Computed values

GdMnNi2Cu2 (Cmmm) / r2SCAN / shear modulus G 61 GPa / Young's modulus 157 GPa
LaGaAs2 (Cmc2_1) / r2SCAN / K_0 57 GPa